InAlP2 in P-4m2, Ru on Al's site; DD-RSH-CAM; nearest-neighbor Ru-P distance (charge state +1) 2.27 Å; Δr(Ru) from the lattice site, q = +1 0.00 Å; nearest-neighbor Ru-P distance (charge state 0) 2.30 Å; Δr(Ru) from the lattice site, q = 0 0.13 Å; nearest-neighbor Ru-P distance (charge state -1) 2.34 Å; Δr(Ru) from the lattice site, q = -1 0.01 Å